Task: estimate the r²SCAN result for Zr3Sn (space group Pm-3m).
Answer: density of states within about 0.4 eV of the Fermi energy 1.122 states/eV per atom and highest Gamma-point phonon wavenumber of the calculated cell 199.2 cm-1

Task: estimate the GGA-PBEsol result for Al1 Fe1 Mn1 (space group Fmm2, no. 42).
Answer: density of states within about 0.4 eV of the Fermi energy 1.072 states/eV per atom, spin polarization P close to the Fermi level 8.63 % and max. atomic spin moment ms 0.291 μB

Task: estimate the HSE result for Au1 In4 (space group Ccce, no. 68).
Answer: density of states within about 0.4 eV of the Fermi energy 0.352 states/eV per atom

Q: What does HSE give for Al3 As4 In3 N2 (space group P3m1, no. 156)?
A: The density of states within about 0.4 eV of the Fermi energy is 0.040 states/eV per atom.

Task: estimate the WC result for Ga4 Hf3 Sc1 Ta4 (space group I4mm, no. 107).
Answer: density of states within about 0.4 eV of the Fermi energy 0.775 states/eV per atom

Q: What does AM05 give for hexagonal WC (space group P-6m2, no. 187)?
A: The density of states within about 0.4 eV of the Fermi energy is 0.163 states/eV per atom.

Task: estimate the r2SCAN+SOC result for Al3 Ga1 N2 P2 (space group Cmm2, no. 35).
Answer: density of states within about 0.4 eV of the Fermi energy 0.110 states/eV per atom

Q: What does HSE give for Bi1 O12 Y6 (space group R-3, no. 148) (biaxially strained by -1.5% in the (11-20) plane)?
A: The density of states within about 0.4 eV of the Fermi energy is 0.338 states/eV per atom, the strain energy is 2.540 meV/atom and the average in-plane stress (tensile positive) is -3.250 GPa.

Q: What does rev-vdW-DF2 give for C2 Ge1 Mo4 Si3 Sr2 (space group I4mm, no. 107)?
A: The density of states within about 0.4 eV of the Fermi energy is 0.478 states/eV per atom.

Q: What does OFR2 give for As1 Au1 Ba1 (space group P-6m2, no. 187)?
A: The density of states within about 0.4 eV of the Fermi energy is 0.232 states/eV per atom.

Q: What does r²SCAN give for B6N5Sb (space group Pmm2)?
A: The density of states within about 0.4 eV of the Fermi energy is 0.103 states/eV per atom.

Q: What does HISS give for In3 Pd3 Pt3 Sc2 Zr1 (space group Imm2, no. 44) (biaxially strained by -1% in the (100) plane)?
A: The density of states within about 0.4 eV of the Fermi energy is 0.376 states/eV per atom, the strain energy is 2.707 meV/atom and the average in-plane stress (tensile positive) is -2.569 GPa.

Q: What does HSE give for Cd3Ir2Ag (space group P4/mmm)?
A: The density of states within about 0.4 eV of the Fermi energy is 0.284 states/eV per atom.

Task: estimate the r²SCAN result for C2 Ge4 Pb1 Si4 Sn1 (space group Cm, no. 8).
Answer: density of states within about 0.4 eV of the Fermi energy 0.051 states/eV per atom and energy of mixing ΔE_mix (reference states: SnSi2CGe2 and PbSi2CGe2, both in space group P3m1) -1.899 meV/atom

Q: What does r²SCAN give for O4 Rh1 W1 (space group Cmmm, no. 65)?
A: The density of states within about 0.4 eV of the Fermi energy is 0.223 states/eV per atom, the modulus of rigidity (Hill average) is 105.1 GPa, the Young's modulus E in the Hill approximation is 277.4 GPa, the highest Gamma-point phonon wavenumber of the calculated cell is 768.0 cm-1, the Poisson's ratio (Hill) is 0.320 and the speed of sound (longitudinal, polycrystalline) is 6.682 km s⁻¹.

Q: What does BEEF-vdW give for Mo1 Ta1 W4 (space group P-1, no. 2)?
A: The density of states within about 0.4 eV of the Fermi energy is 0.413 states/eV per atom.

Task: estimate the HSE result for Hg3Cu (space group Pm-3m).
Answer: density of states within about 0.4 eV of the Fermi energy 0.299 states/eV per atom and highest Gamma-point phonon wavenumber of the calculated cell 126.8 cm-1

Q: What does DFT-LDA give for La3AsPSe (space group C2/c)?
A: The density of states within about 0.4 eV of the Fermi energy is 0.315 states/eV per atom.

Task: estimate the GGA-PBEsol result for Ca6 Cd3 In2 Mg1 (space group I4mm, no. 107).
Answer: density of states within about 0.4 eV of the Fermi energy 0.593 states/eV per atom, modulus of rigidity (Hill average) 25.89 GPa, Young's modulus E in the Hill approximation 62.26 GPa, C11 76.06 GPa, C12 3.49 GPa and C13 25.19 GPa

Q: What does vdW-DF3-opt2 give for Cr2 V3 W7 (space group Immm, no. 71) (biaxially strained by +3.6% in the (100) plane)?
A: The density of states within about 0.4 eV of the Fermi energy is 0.573 states/eV per atom.

Task: estimate the HSE result for Cr1 Fe3 Zr2 (space group R-3m, no. 166) (remark: not the ground state).
Answer: density of states within about 0.4 eV of the Fermi energy 0.480 states/eV per atom, spin polarization P close to the Fermi level -15.81 % and max. atomic spin moment ms 3.347 μB

Task: estimate the GGA-PBEsol result for Cu2 Ga1 Pt3 (space group P2/m, no. 10).
Answer: density of states within about 0.4 eV of the Fermi energy 0.403 states/eV per atom and highest Gamma-point phonon wavenumber of the calculated cell 234.7 cm-1

Q: What does DFT-LDA give for As1 Bi1 La3 Sb1 (space group C2/c, no. 15) (pressurized to 1 GPa)?
A: The density of states within about 0.4 eV of the Fermi energy is 0.209 states/eV per atom.

Q: What does GGA-PBEsol give for In2 Lu1 Y3 Zn2 (space group I4mm, no. 107)?
A: The density of states within about 0.4 eV of the Fermi energy is 0.658 states/eV per atom, the modulus of rigidity (Hill average) is 37.90 GPa, the Young's modulus E in the Hill approximation is 95.90 GPa, the highest Gamma-point phonon wavenumber of the calculated cell is 182.7 cm-1, the energy of mixing ΔE_mix (reference states: Y2ZnIn and Lu2ZnIn, both in space group P4/mmm) is 0.625 meV/atom and the Poisson's ratio (Hill) is 0.265.